First-principles data

Within harmonic transition-state theory on RPBE//rev-vdW-DF2, Al(N(CH3)2)2(C5H7O2)* → Al(N(CH3)2)2* + C5H7O2* on RhAl(110) (Al/Rh termination, C5H7O2 = acetylacetonate) (acac: acetylacetonate) (remark: the saddle has no imaginary mode on a rigid slab; the barrier may be too low, as DFT didn't follow the whole path; a much lower path may exist) is found to have a log₁₀(k_−1/s⁻¹), reverse step, per site with θ = 1 for each reacting adsorbate, T = 300 °C of 3.2 and a common logarithm of the reaction probability per molecule striking the surface from the gas at 300 °C of -24.2.

Within r2SCAN+rVV10, initially bare α-Al2O3(0001), after adsorbing 7.3 HF per nm² (1.37 nm² cell) (remark: a rebuilt layer, which a real surface needn't reach; from a provisional projection) is found to have a mean ICOHP per H-O bond, added H with 1 O neighbors of -9.14 eV and a mean ICOBI per H–O bond, added H with 1 O neighbors of 0.75.

SiCl4 at the mono-H-terminated Si(111) surface, one H per topmost Si (non-dissociative adsorption, θ = 0.87 nm⁻²) was studied in r2SCAN+rVV10, where its adsorbate net charge from Bader analysis equals -0.01 e and its shift in the local vacuum level above the surface upon adsorption equals -0.04 eV.

Within binary-encounter-Bethe (BEB) theory on Hartree-Fock orbitals with an ωB97M-V threshold, gaseous FeCl(CO)3 (name: tricarbonylchloroiron) (remark: not checked against measurements; Hartree-Fock's electronic state may differ from DFT's; a ground state's spin is unsure) is found to have a total ionisation cross section σ_ion for 10 eV electrons of 0.0747 Å², a total ionisation cross section σ_ion for 12 eV electrons of 0.390 Å², a total ionisation cross section σ_ion for 15 eV electrons of 1.44 Å², a total ionisation cross section σ_ion for 20 eV electrons of 3.37 Å², a total ionisation cross section σ_ion for 30 eV electrons of 7.45 Å² and a total ionisation cross section σ_ion for 50 eV electrons of 11.6 Å².